When a-In-Hf-Zn-O (In:Hf:Zn = 3:1:2) containing an H_i defect is calculated with HSE06 (relaxed in HSE06) (remark: a learned potential made the glass; not checked against measurements; in r2SCAN it would probably ionise first at some sites), the standard deviation over sites of the lowest single-hop barrier (charge -1, H moves among the metals) is 0.30 eV and the standard deviation over sites of the lowest single-hop barrier (charge -1, from H on metal to a hydroxyl) is 0.47 eV.
When the Ta_Hf-N_O associate in ordered Hf0.5Zr0.5O2 [Pc] (polar orthorhombic phase, Hf and Zr in alternate (001) planes, charge +1, spin 1/2, on the O site with 2 Hf and 1 Zr at a mean 2.11 Å, about C1 symmetry, nucleus: N with 1 Ta at 2.00 Å, 1 Hf at 2.25 Å and 1 Zr at 2.28 Å, part of the defect and with the most spin) is calculated with DD-PBE0 on HSE06 geometries (remark: this charge is never the stable one), the isotropic ¹⁴N hyperfine coupling a is 19.7 MHz, the axial ¹⁴N hyperfine coupling b (A∥ = a + 2b) is 36.7 MHz, the quadrupole coupling eQVzz/h of ¹⁴N is 5.56 MHz and the net spin on the atom (in its Voronoi cell) is 0.819 electrons.